Relaxed structures from a DFT study of the bcc Mo(001) / 6.7 F atoms per nm² / bcc Mo(001) junction

They can include metastable forms and reference structures, such as a clean host or a free molecule. Learned potentials proposed many of the starting structures, and made any amorphous part.

One of the parted halves (F2Mo46), relaxed in r2SCAN with the first 18 atoms held:
48
Lattice="7.0454 0 0 2.8182 8.4545 0 0 0 34" pbc="T T F"
Mo 2.809 1.408 24.081
Mo 5.628 2.817 24.081
Mo 8.446 4.226 24.081
Mo 4.218 5.635 24.081
Mo 7.037 7.044 24.081
Mo 9.855 8.453 24.081
Mo 4.923 0.703 25.656
Mo 7.741 2.112 25.656
Mo 3.514 3.521 25.656
Mo 6.332 4.93 25.656
Mo 9.15 6.339 25.656
Mo 4.923 7.749 25.656
Mo 2.809 1.408 27.231
Mo 5.628 2.817 27.231
Mo 8.446 4.226 27.231
Mo 4.218 5.635 27.231
Mo 7.037 7.044 27.231
Mo 9.855 8.453 27.231
F 5.057 4.138 14.886
F 3.38 7.133 14.886
Mo 3.649 3.534 16.406
Mo 6.332 4.93 16.386
Mo 9.151 6.342 16.386
Mo 4.789 7.733 16.406
Mo 1.427 4.227 17.712
Mo 7.013 7.044 17.712
Mo 2.811 1.408 17.768
Mo 4.219 5.635 17.812
Mo 5.609 2.864 17.871
Mo 2.828 8.406 17.871
Mo 4.906 0.703 19.354
Mo 0.714 2.112 19.353
Mo 3.514 3.51 19.409
Mo 6.346 4.93 19.396
Mo 9.137 6.34 19.396
Mo 4.924 7.759 19.409
Mo 0.007 0.01 20.945
Mo 2.81 1.408 20.914
Mo 5.613 2.805 20.945
Mo 8.434 4.21 20.917
Mo 4.219 5.635 20.929
Mo 7.049 7.06 20.917
Mo 4.924 0.702 22.512
Mo 7.741 2.113 22.512
Mo 3.518 3.522 22.53
Mo 6.335 4.934 22.526
Mo 9.148 6.336 22.526
Mo 4.92 7.748 22.53

One of the parted halves (F3Mo36), relaxed in r2SCAN with the first 18 atoms held:
39
Lattice="7.0454 0 0 2.8182 8.4545 0 0 0 34" pbc="T T F"
Mo 4.932 0.705 6.5
Mo 0.705 2.114 6.5
Mo 3.523 3.523 6.5
Mo 6.341 4.932 6.5
Mo 2.114 6.341 6.5
Mo 4.932 7.75 6.5
Mo 0 0 8.075
Mo 2.818 1.409 8.075
Mo 5.636 2.818 8.075
Mo 1.409 4.227 8.075
Mo 4.227 5.636 8.075
Mo 7.045 7.045 8.075
Mo 4.932 0.705 9.651
Mo 0.705 2.114 9.651
Mo 3.523 3.523 9.651
Mo 6.341 4.932 9.651
Mo 2.114 6.341 9.651
Mo 4.932 7.75 9.651
Mo 2.809 1.402 11.184
Mo 5.64 2.82 11.172
Mo 8.451 4.226 11.172
Mo 4.237 5.643 11.184
Mo 7.047 7.051 11.188
Mo 2.816 8.449 11.188
Mo 4.913 0.723 12.814
Mo 7.714 2.1 12.8
Mo 3.522 3.523 12.773
Mo 6.377 4.945 12.802
Mo 2.132 6.325 12.813
Mo 4.932 7.747 12.846
Mo 2.721 1.402 14.248
Mo 5.562 2.99 14.232
Mo 1.489 4.058 14.232
Mo 4.309 5.637 14.248
Mo 7.115 7.206 14.259
Mo 2.765 8.297 14.261
F 2.075 2.732 15.776
F 4.963 4.306 15.775
F 8.461 7.751 15.812

One of the parted halves (FMo46), relaxed in r2SCAN with the first 18 atoms held:
47
Lattice="7.0454 0 0 2.8182 8.4545 0 0 0 34" pbc="T T F"
Mo 2.809 1.408 24.081
Mo 5.628 2.817 24.081
Mo 8.446 4.226 24.081
Mo 4.218 5.635 24.081
Mo 7.037 7.044 24.081
Mo 9.855 8.453 24.081
Mo 4.923 0.703 25.656
Mo 7.741 2.112 25.656
Mo 3.514 3.521 25.656
Mo 6.332 4.93 25.656
Mo 9.15 6.339 25.656
Mo 4.923 7.749 25.656
Mo 2.809 1.408 27.231
Mo 5.628 2.817 27.231
Mo 8.446 4.226 27.231
Mo 4.218 5.635 27.231
Mo 7.037 7.044 27.231
Mo 9.855 8.453 27.231
F 5.042 4.092 14.838
Mo 3.637 3.551 16.398
Mo 6.28 4.871 16.378
Mo 4.923 7.818 16.446
Mo 9.096 6.332 16.463
Mo 1.419 4.232 17.724
Mo 7.019 7.04 17.747
Mo 2.806 1.42 17.777
Mo 4.219 5.653 17.78
Mo 2.847 8.398 17.805
Mo 5.616 2.869 17.869
Mo 0.708 2.102 19.34
Mo 4.925 0.705 19.358
Mo 3.519 3.519 19.405
Mo 6.336 4.929 19.396
Mo 9.142 6.346 19.412
Mo 4.917 7.757 19.415
Mo 0.004 0.013 20.941
Mo 2.811 1.409 20.915
Mo 5.611 2.808 20.946
Mo 8.434 4.212 20.92
Mo 4.217 5.637 20.929
Mo 7.049 7.063 20.924
Mo 4.922 0.704 22.516
Mo 7.74 2.115 22.513
Mo 3.516 3.523 22.532
Mo 6.333 4.932 22.525
Mo 9.149 6.339 22.533
Mo 4.918 7.749 22.533

One of the parted halves (F2Mo40), relaxed in r2SCAN with the first 18 atoms held:
42
Lattice="7.0454 0 0 2.8182 8.4545 0 0 0 34" pbc="T T F"
Mo 4.932 0.705 6.5
Mo 0.705 2.114 6.5
Mo 3.523 3.523 6.5
Mo 6.341 4.932 6.5
Mo 2.114 6.341 6.5
Mo 4.932 7.75 6.5
Mo 0 0 8.075
Mo 2.818 1.409 8.075
Mo 5.636 2.818 8.075
Mo 1.409 4.227 8.075
Mo 4.227 5.636 8.075
Mo 7.045 7.045 8.075
Mo 4.932 0.705 9.651
Mo 0.705 2.114 9.651
Mo 3.523 3.523 9.651
Mo 6.341 4.932 9.651
Mo 2.114 6.341 9.651
Mo 4.932 7.75 9.651
Mo 0.014 0.017 11.204
Mo 2.817 1.405 11.247
Mo 5.618 2.802 11.196
Mo 8.441 4.204 11.223
Mo 4.223 5.637 11.211
Mo 7.056 7.065 11.223
Mo 4.92 0.705 12.839
Mo 3.529 3.521 12.773
Mo 6.343 4.924 12.778
Mo 9.15 6.347 12.757
Mo 4.924 7.753 12.779
Mo 0.72 2.098 12.851
Mo 5.627 2.879 14.277
Mo 4.208 5.616 14.349
Mo 2.858 8.354 14.335
Mo 2.825 1.441 14.393
Mo 1.419 4.257 14.416
Mo 7.012 7.025 14.408
Mo 9.13 6.268 15.717
Mo 3.688 3.593 15.78
Mo 6.24 4.955 15.805
Mo 4.95 7.805 15.754
F 2.722 1.188 16.577
F 5.053 4.176 17.372

One of the parted halves (F2Mo42), relaxed in r2SCAN with the first 18 atoms held:
44
Lattice="7.0454 0 0 2.8182 8.4545 0 0 0 34" pbc="T T F"
Mo 2.809 1.408 24.081
Mo 5.628 2.817 24.081
Mo 8.446 4.226 24.081
Mo 4.218 5.635 24.081
Mo 7.037 7.044 24.081
Mo 9.855 8.453 24.081
Mo 4.923 0.703 25.656
Mo 7.741 2.112 25.656
Mo 3.514 3.521 25.656
Mo 6.332 4.93 25.656
Mo 9.15 6.339 25.656
Mo 4.923 7.749 25.656
Mo 2.809 1.408 27.231
Mo 5.628 2.817 27.231
Mo 8.446 4.226 27.231
Mo 4.218 5.635 27.231
Mo 7.037 7.044 27.231
Mo 9.855 8.453 27.231
F 4.102 2 16.348
F 8.565 7.855 16.35
Mo 0.174 0.08 17.828
Mo 2.624 1.324 17.827
Mo 5.353 2.683 17.853
Mo 7.306 7.177 17.854
Mo 8.402 4.185 17.96
Mo 4.263 5.675 17.961
Mo 7.703 2.147 19.313
Mo 3.495 3.539 19.333
Mo 6.333 4.93 19.295
Mo 2.124 6.32 19.334
Mo 4.96 7.713 19.313
Mo 4.922 0.703 19.38
Mo 0.008 0.001 20.917
Mo 2.791 1.405 20.916
Mo 5.619 2.832 20.951
Mo 8.432 4.23 20.965
Mo 4.232 5.631 20.965
Mo 7.045 7.029 20.951
Mo 4.923 0.703 22.503
Mo 7.733 2.113 22.498
Mo 3.51 3.519 22.496
Mo 6.332 4.93 22.488
Mo 9.154 6.341 22.496
Mo 4.931 7.747 22.498

One of the parted halves (F2Mo36, net moment 1.4 μB), relaxed in r2SCAN with the first 18 atoms held:
38
Lattice="7.0454 0 0 2.8182 8.4545 0 0 0 34" pbc="T T F"
Mo 4.932 0.705 6.5
Mo 0.705 2.114 6.5
Mo 3.523 3.523 6.5
Mo 6.341 4.932 6.5
Mo 2.114 6.341 6.5
Mo 4.932 7.75 6.5
Mo 0 0 8.075
Mo 2.818 1.409 8.075
Mo 5.636 2.818 8.075
Mo 1.409 4.227 8.075
Mo 4.227 5.636 8.075
Mo 7.045 7.045 8.075
Mo 4.932 0.705 9.651
Mo 0.705 2.114 9.651
Mo 3.523 3.523 9.651
Mo 6.341 4.932 9.651
Mo 2.114 6.341 9.651
Mo 4.932 7.75 9.651
Mo 2.824 1.411 11.179
Mo 5.63 2.817 11.178
Mo 8.45 4.231 11.185
Mo 4.227 5.644 11.185
Mo 7.045 7.038 11.184
Mo 2.821 8.45 11.186
Mo 4.909 0.699 12.807
Mo 0.704 2.114 12.77
Mo 3.544 3.529 12.807
Mo 6.334 4.912 12.839
Mo 9.158 6.341 12.821
Mo 4.939 7.77 12.838
Mo 2.746 1.571 14.236
Mo 5.707 2.656 14.236
Mo 4.196 5.833 14.203
Mo 7.073 6.852 14.202
Mo 6.988 0.03 14.281
Mo 1.469 4.197 14.281
F 6.378 1.356 15.799
F 2.078 2.87 15.799
